boron- and yttrium-codoped wurtzite AlN, with 4.17% and 4.17% of cation sites occupied, respectively (fully relaxed, single Al44B2Y2N48 SQS) was studied in r2SCAN+rVV10, where its average Z*_Born(Al) for directions perpendicular to c equals 2.54 e, its mean BEC of Al along c equals 2.70 e, its average Z*_Born(B) for directions perpendicular to c equals 2.46 e, its mean BEC of B along c equals 2.28 e, its average Z*_Born(Y) for directions perpendicular to c equals 3.19 e and its mean BEC of Y along c equals 3.27 e. an Ga3≡N• dangling bond near the Al2O3/GaN(0001) interface (in GaN, 1.3 Å from interface 2 (Al2O3 on N-face GaN(000-1)), EF at the GaN VBM, referenced to molecular H2) was studied in r²SCAN (remark: one site in one model; not checked against measurements), where its formation energy in charge state 0, referenced to the H-passivated site equals 2.43 eV and its formation energy in charge state -1, referenced to the H-passivated site equals 3.25 eV. the reaction NH3* + O* → NH2* + OH* on Co/Si-terminated CoSi(100) was studied in harmonic transition-state theory on optB88-vdW//rev-vdW-DF2 (remark: the same calculation in rev-vdW-DF2 missed its lab check on barriers; a lower minimum lies just before the saddle), where its log10 of the forward rate constant in s⁻¹ at 200 °C, per site at unit coverages equals 4.6, its log10 of the forward rate constant in s⁻¹ at 300 °C, per site at unit coverages equals 6.0 and its log10 of the forward rate constant in s⁻¹ at 400 °C, per site at unit coverages equals 7.1. Within transition-state theory with Eckart tunneling on ωB97M-V//ωB97X-D3(BJ), the gas-phase reaction RuO4 + HOSiH2OSiH2OH → RuO3(OSiH2OSiH2OH)(OH) (second reactant: a molecular model of a pair of neighbouring silanols; surface modeled: silica) (remark: not checked against measurements; a proton relay through the neighboring OH wasn't searched, and can be far lower) is found to have a log10 of the high-pressure-limit rate constant (cm³ molecule⁻¹ s⁻¹) at 100 °C of -31.1, a log10 of the high-pressure-limit rate constant (cm³ molecule⁻¹ s⁻¹) at 200 °C of -27.8, a log10 of the high-pressure-limit rate constant (cm³ molecule⁻¹ s⁻¹) at 300 °C of -25.6 and a log10 of the high-pressure-limit rate constant (cm³ molecule⁻¹ s⁻¹) at 400 °C of -24.0. Within r2SCAN-D4/SMD//B3LYP-D4, the GeH(GeH3)2-H + H2O2 reaction (Ge–H oxidation, aqueous, Ge cluster model) (no further explicit waters, etchant at 1 mol/L, one-step oxidation) (remark: this method missed its lab check; a closed shell was kept, though an open one is lower; B3LYP-D4 and ωB97M-V disagree, so the saddle may be misplaced; ωB97M-V's barriers for Ge and SiGe are far above those from measured etch rates) is found to have a ΔG‡(25 °C, largest rise from reactants or any earlier minimum) of 85.5 kJ/mol and a log10 k (Eyring, per bond, k in s⁻¹, 25 °C, 1 M etchant) of -2.2. Hf(C3H2O4)(OH)3(H2O)⁻ (aq) (distorted octahedral, singlet, ligand bound by 2 carboxyl O; ligand, in any protonation state: malonate) was studied in B3LYP-D4/C-PCM with no outer waters, where its O–H distance for the bond involving the most positive hydrogen atom equals 0.971 angstrom, its zero-point energy correction equals 299.5 kJ/mol and its number of atoms directly bonded to the hafnium atom equals 6. Within HSE06 at r2SCAN's lattice, interstitial H in InGaZnO4 (P2/m) (Ga and Zn ordered in rows, charge +1, C1 but nearly Cs symmetry, local vibrational mode: the 3rd highest of 3, a bend or wag of H across its bond to O) (remark: may lie within the host's longitudinal optical band) is found to have a vibrational frequency in the harmonic approximation of 722 cm⁻¹. Within HSE06, oxygen interstitial defect in a-In-Ga-O, In/Ga = 1/2 (at a site where it rests at charge 0 as a peroxide ion, with O bonded to Ga at 1.82 Å, and O bonded to Ga at 1.81 Å, Ga at 2.22 Å) (remark: a learned potential made the glass; not checked against measurements, and a related check on crystals missed; the RPA puts such levels lower in energy; one site in one model; includes a lasting rearrangement of the glass) is found to have an E_CBM - E(0/−2) of 1.48 eV.